{"formula": "YB2C (010) surface", "sg": "Pbam, orthorhombic", "case": "13.6 Å thick film", "xc": "HSE06 hybrid DFT", "theoretical band gap E_g [eV]": 0.00}
{"formula": "Ag5Cu", "sg": "Cm", "case": "(010) surface, 8.5 Å film", "xc": "MEAM (force field)", "surface energy σ [J/m²]": 0.94}